Calculated properties

Crystal  System  Method  Remark  Result
(CH3)3CNH2* → CH3C(CH2)(CH3)NH2* + H* on Ru(0001) precovered with 11.8 F/nm²  lateral cell area: 1.02 nm²  harmonic transition-state theory on RPBE//rev-vdW-DF2  the barrier may be too high, as the path starts above the reactants' lowest state; may be too fast, as any rise to the separated fragments isn't counted  log10 k_fwd (s⁻¹) at 200 °C -9.2; log10 k_fwd (s⁻¹) at 300 °C -5.5; log10 k_fwd (s⁻¹) at 400 °C -2.9
the reaction SiClF* → SiF* + Cl* on Co/Si-terminated CoSi2(110)  -  harmonic transition-state theory on rev-vdW-DF2  this method missed its lab check on barriers  log10 k_fwd (s⁻¹) at 200 °C 9.0; log10 k_fwd (s⁻¹) at 300 °C 9.7; log10 k_fwd (s⁻¹) at 400 °C 10.1; lg(k_rev/s⁻¹) at 300 °C, site-normalised, unit coverages 6.4
reaction Rh(CH2CHCH2)3* + O* → Rh(CH2CHCH2)2* + CH2CHCH2O* on Rh(111) precovered with 5.7 CO per nm²  lateral cell area: 1.57 nm²  harmonic transition-state theory on RPBE//rev-vdW-DF2  an adsorbed state may be short-lived; the barrier may be too low, as DFT didn't follow the whole path; DFT didn't follow the whole path  log10(k_f/s⁻¹) at 200 °C, per site at unit coverages -3.0; log10(k_f/s⁻¹) at 300 °C, per site at unit coverages -0.2; log10(k_f/s⁻¹) at 400 °C, per site at unit coverages 1.8
the reaction N2O* → N2* + O* on Mo(110) precovered with 8.9 Cl per nm²  1.12 nm² cell  harmonic transition-state theory on optB88-vdW//rev-vdW-DF2  the same calculation in rev-vdW-DF2 missed its lab check on clean surfaces' barriers; the layer rearranges into a higher form than its reference, and a lower one may exist; an adsorbed state may be short-lived; the barrier may be far too high, as the path may not begin at the reactant's lowest pose  log10 k_fwd (s⁻¹) at 200 °C 8.6; log10 k_fwd (s⁻¹) at 300 °C 9.4; log10 k_fwd (s⁻¹) at 400 °C 9.9
reaction AlH(N(CH3)2)2* → Al(N(CH3)2)2* + H* on Al/Ru-terminated RuAl(110)  -  harmonic transition-state theory on optB88-vdW//rev-vdW-DF2  the same calculation in rev-vdW-DF2 missed its lab check on barriers  log10 k_fwd (s⁻¹) at 200 °C 10.4; log10 k_fwd (s⁻¹) at 300 °C 11.0; log10 k_fwd (s⁻¹) at 400 °C 11.3; log10 of the probability of reaction per surface impingement from the gas at 300 °C 0.0
dissociation of adsorbed BF into adsorbed B and F on Ir(100)  -  harmonic transition-state theory on optB88-vdW//rev-vdW-DF2  the same calculation in rev-vdW-DF2 missed its lab check on barriers  log10 k_fwd (s⁻¹) at 200 °C -7.9; log10 k_fwd (s⁻¹) at 300 °C -4.3; log10 k_fwd (s⁻¹) at 400 °C -1.8; lg(k_rev/s⁻¹) at 300 °C, site-normalised, unit coverages 6.5
NH3* + F* → NH2* + HF* on Mo/Si-terminated tetragonal MoSi2(110)  -  harmonic transition-state theory on optB88-vdW//rev-vdW-DF2  the same calculation in rev-vdW-DF2 missed its lab check on barriers  log10(k_f/s⁻¹) at 200 °C, per site at unit coverages -1.2; log10(k_f/s⁻¹) at 300 °C, per site at unit coverages 1.1; log10(k_f/s⁻¹) at 400 °C, per site at unit coverages 2.7; lg(k_rev/s⁻¹) at 300 °C, site-normalised, unit coverages 10.3